{"formula": "ReTaO6", "sg": "R-3, rhombohedral", "case": "(10-11) surface", "xc": "r2SCAN+rVV10", "remark": "may be polar", "specific surface energy [J/m2]": 1.2}